According to rVV10, monoclinic rhodium(III) bromide (C2/m) (P = 1 GPa) (remark: without LO-TO splitting) has a highest Γ-point phonon frequency of 241 cm^-1.
According to r2SCAN, Ca2PtPd (Fm-3m) (remark: without LO-TO splitting) has a highest Γ-point phonon frequency of 224 cm^-1.
At the PET-MAD-S 1.6 (machine-learned potential) level, tetragonal In4 N5 Y1 (I-4m2) (remark: without LO-TO splitting) shows a highest Γ-point phonon frequency of 602 cm^-1.
According to MACE-MPA-0 (machine-learned potential), Cs2KCuF6 double perovskite (remark: without LO-TO splitting) has a highest Γ-point phonon frequency of 448 cm^-1.